Calculated properties

Calculations on CuAl₃P₂Se₂ in P-4m2, tetragonal with GW (G0W0 from r2SCAN) yield a calculated bandgap energy of 2.16 eV.
With r2SCAN, we obtain for Zr2IrPdCu2Al2 in P-4m2 a magnitude of the Ir quadrupole coupling constant of 62.4 MHz and a highest-frequency Ir NQR line of 31.2 MHz.
Calculations on Cu₂Au in I4/mmm, tetragonal with r2SCAN yield an electric field gradient (EFG) V_zz at gold nuclei of -7.62 ×10²¹ V/m² and an Au-site field-gradient asymmetry parameter of 0.00.
With r2SCAN + SOC, we obtain for CaZn₂MnF₈ in I-4, tetragonal a magneto-crystalline anisotropy energy density K_MCA of -0.012 MJ/m³ and an anisotropy energy E_ani of -0.010 meV per magnetic atom.
Calculations on the point defect Al_{V} in aluminium vanadate in C2/m, monoclinic (in the growth environment that most promotes this defect) with r2SCAN with HSE06 band edges yield a formation energy ΔE_f with the Fermi level at the center of the bandgap of 3.12 eV.
With r2SCAN, we obtain for LaRh₃PtB in P6/mmm, hexagonal an electric field gradient (EFG) V_zz at platinum nuclei of -13.3 ×10²¹ V/m² and a Pt-site field-gradient asymmetry parameter of 0.00.
With r2SCAN+rVV10, we obtain for Ba₄AuBiI₂ in P2/m, monoclinic a volume per atom of 43.6 Å^3/atom.
Calculations on 197Au Mössbauer spectroscopy of Y₆Au₂S in P2₁/c, monoclinic with r2SCAN yield a nuclear quadrupole splitting of Au of 2.80 mm/s, an electric field gradient (EFG) V_zz at gold nuclei of 24.3 ×10²¹ V/m² and an Au-site field-gradient asymmetry parameter of 0.73.
Calculations on the point defect Sn_{Bi} in BaBi₂B₄O₁₀ in P2₁/c, monoclinic (Wyckoff 4e, x = 0.27, y = 0.65, z = 0.63) with r2SCAN with HSE06 band edges yield a zero-phonon transition energy for electron capture by the q = 0 defect of 2.36 eV, a relaxation energy for electron capture in charge state 0 of 1.32 eV, an average phonon energy for electron capture in charge state 0 of 67 meV, a S (Huang–Rhys, lower bound) for e⁻ capture at q = 0 of 19.6, a classical NMP barrier (e⁻ capture, initial charge state 0) of 0.20 eV and an emission maximum assuming radiative electron capture by a center of charge 0 of 1.04 eV.
Calculations on Ca2IrZn3Ga4 in P-4m2 with r2SCAN yield an electric field gradient (EFG) V_zz at iridium nuclei of -13.0 ×10²¹ V/m², an Ir-site field-gradient asymmetry parameter of 0.00, a magnitude of the Ir quadrupole coupling constant of 256 MHz and a highest-frequency Ir NQR line of 128 MHz.
Calculations on KNiCoF6 in C2 with r2SCAN+U shifted to the HSE06 gap yield a direct absorption edge (α = 1 μm⁻¹) of 3.11 eV, a calculated absorption edge offset above E_g of 0.02 eV, a direct absorption edge (α = 10 μm⁻¹) of 3.30 eV, an α at 589 nm (direct transitions only) of 0.00 per μm and a theoretical maximum power conversion efficiency of a 0.5 μm thick solar cell from direct absorption of 2.7 %.
With r2SCAN, we obtain for LaSn in Cmcm, orthorhombic a N(E_F) of 0.58 per eV per atom, a bare electronic specific heat coefficient γ of 2.72 mJ/(mol K²), a calculated density of 6.64 g/cc and a formation energy with SOC of -0.924 eV atom⁻¹.